DFT results

ordered Mg₀.₂₅Zn₀.₇₅O [P3m1] | LAK (remark: doubtful: it includes the strain energy of another functional's geometry) | ΔH_f -2.08 eV atom⁻¹
WCr3Al2C2 [P3m1] | r²SCAN+rVV10 (remark: doubtful: it includes the strain energy of another functional's geometry) | ΔH_f -0.06 eV atom⁻¹
antiperovskite CTlY₃ | PET-OMat-S (machine-learned potential) | ΔH_f -0.54 eV atom⁻¹
GaMgN₄ScSn [Pm] | DFT (PBEsol) | ΔH_f -0.73 eV atom⁻¹
BrGa₂P [R3m] | PBEsol+D3 | ΔH_f -0.30 eV atom⁻¹
CuGaO₆Zn₄ [P2/m] | SevenNet-l3i5 (machine-learned potential) | ΔH_f -1.18 eV atom⁻¹
As₂GaIn₂Sb [Imm2] | DFT (PBE) | ΔH_f -0.22 eV atom⁻¹
AgClNiP [R3m] | DFT (PBEsol) | ΔH_f -0.19 eV atom⁻¹
TbCo12B6 [R-3m] | DFT (PBE) | ΔH_f -0.35 eV atom⁻¹
B₄Fe₃Ni [Imm2] | DFT (PBE) (remark: doubtful: it includes the strain energy of another functional's geometry) | ΔH_f -0.32 eV atom⁻¹
ordered Pb₂SnSe₂Te₀.₅S₀.₅ [Amm2] | DFT (PBEsol) | ΔH_f -0.45 eV atom⁻¹
Ga₄NPSb₂ [R3m] | PET-OMat-S (machine-learned potential) | ΔH_f 0.03 eV atom⁻¹
Eu₉PdW₄ [P6₃/mmc] | PBE+U | ΔH_f 0.37 eV atom⁻¹
Cr₂Li₂O₁₉Ti₇ [C2/m] | PBE+U | ΔH_f -3.07 eV atom⁻¹
TaPtS4 [P2/m] | PBE+D3(BJ) | ΔH_f -0.68 eV atom⁻¹
C₂GeHgZr₄ [P6̄m2] | DFT (PBEsol) | ΔH_f -0.81 eV atom⁻¹
tantalum pentoxide [Cmmm] | MACE-MPA-0 (machine-learned potential) | ΔH_f -3.04 eV atom⁻¹; vs measured: Ta2O5 (phase not stated): formation enthalpy -489 kcal/mol, or -3.029 eV/atom (298 K)
ScZrVMn [Pmmm] | SevenNet-l3i5 (machine-learned potential) (remark: not the ground state) | ΔH_f 0.09 eV atom⁻¹
NbS₃Sc [R3̄] | SCAN (remark: doubtful: it includes the strain energy of another functional's geometry) | ΔH_f -1.61 eV atom⁻¹
La₂MgO₄ [I4/mmm] | DFT (PBEsol) | ΔH_f -3.17 eV atom⁻¹
CN₂Nb₄Si [C2/m] | SevenNet-0 (machine-learned potential) | ΔH_f -0.67 eV atom⁻¹
Ru₃Si₂Y [P6/mmm] | PET-OMat-S (machine-learned potential) | ΔH_f -0.64 eV atom⁻¹
W2Mo2STe7 [Pm] | rev-vdW-DF2 | ΔH_f -0.24 eV atom⁻¹
AuNaSe [Cmme] | DFT (PBE) | ΔH_f -0.53 eV atom⁻¹
ordered Sn₀.₂Si₀.₃Ge₀.₅ [Cm] | DFT (r2SCAN) (remark: doubtful: it includes the strain energy of another functional's geometry) | ΔH_f 0.07 eV atom⁻¹
theta-CuGa₂ | DFT (PBE) | ΔH_f 0.02 eV atom⁻¹
ordered Ge₀.₂₅Sn₀.₇₅O₂ [P4̄m2] | SevenNet-0 (machine-learned potential) | ΔH_f -1.59 eV atom⁻¹
21R-silicon carbide | DFT (PBE) | ΔH_f -0.27 eV atom⁻¹; vs measured: SiC (phase not stated): formation enthalpy -65.3 kJ/mol, or -0.338 eV/atom (298 K, marked uncertain)
ordered Hf₀.₇₅Zr₀.₂₅O₂ [Pmm2] | DFT (PBE) (remark: doubtful: it includes the strain energy of another functional's geometry) | ΔH_f -3.49 eV atom⁻¹
Co₃FeMnPd₃ [Amm2] | PET-OMat-S (machine-learned potential) | ΔH_f -0.01 eV atom⁻¹
ReSe₄Ti [P6̄m2] | rev-vdW-DF2 (remark: doubtful: it includes the strain energy of another functional's geometry) | ΔH_f -0.57 eV atom⁻¹
C₂SiTa [P6₃mc] | RPBE (remark: doubtful: it includes the strain energy of another functional's geometry) | ΔH_f 0.08 eV atom⁻¹